{"formula": "titanium(IV) carbide", "sg": "P-6m2", "xc": "HISS", "lowest ω_opt(Γ) (< 0 if imaginary) [cm-1]": -259.2}
{"formula": "alpha-iron disilicide", "xc": "HISS", "lowest ω_opt(Γ) (< 0 if imaginary) [cm-1]": 241.1}